SevenNet-l3i5 (machine-learned potential) predicts that indium at the tin position in orthorhombic Na2SnBr4 (space group Cmmm, orthorhombic) (1 in every 4 substituted) has a substitution energy of 0.11 eV.
HSE06 predicts that Se substituting for As (site 3 of 3) in Ga5AlAs3Sb3 (space group Cm) (1 in 9) (remark: doubtful: it includes the strain energy of another functional's geometry) has a substitution energy of 0.63 eV.
BEEF-vdW predicts that Fe substituting for Cu (next to 3 Ag and 9 Cu) in Ag3Cu2 (space group R-3m) (1 in 16) (remark: doubtful: it includes the strain energy of another functional's geometry) has a substitution energy of 0.78 eV.
HSE06 gives Ag substituting for Sr (site 1 of 2) in SrAuP (space group P-6m2) (1 in 12) (remark: doubtful: it includes the strain energy of another functional's geometry) a substitution energy of 3.23 eV.
r2SCAN gives Ge substituting for Al (next to 6 Al and 6 V) in V2Al3 (space group P4/m) (1 in 18) a substitution energy of 0.38 eV.
PET-OMat-S+D3(BJ) (machine-learned potential) gives sulfur at the nitrogen position (site 2 of 2) in wurtzite-derived beryllium silicon nitride (1 in every 32 substituted) a substitution energy of 2.70 eV.
PBEsol predicts that lithium at the bismuth position (site 1 of 2) in rhombohedral barium bismuthate (1 in every 6 substituted) has a substitution energy of 0.17 eV.
r2SCAN predicts that Ge substituting for Ga (site 5 of 6) in InGa6P2As5 (space group Imm2) (1 in 12) has a substitution energy of 1.73 eV.
MACE-MPA-0 (machine-learned potential) predicts that gallium at the chromium position in C15 NbCr2 (1 in every 16 substituted) has a substitution energy of -0.50 eV.
OFR2 gives a substitutional zinc dopant in hcp gold (1 in every 36 substituted) (remark: doubtful: it includes the strain energy of another functional's geometry) a substitution energy of -0.60 eV.
LDA gives N substituting for O (2-fold site) in MgVO3 (space group Cmcm) (1 in 24) (remark: doubtful: it includes the strain energy of another functional's geometry) a substitution energy of 3.03 eV.
HSE06 gives cadmium at the indium position (site 3 of 3) in tetragonal Ba2Mg3In4Al (space group P-4m2, tetragonal) (1 in every 16 substituted) a substitution energy of 0.39 eV.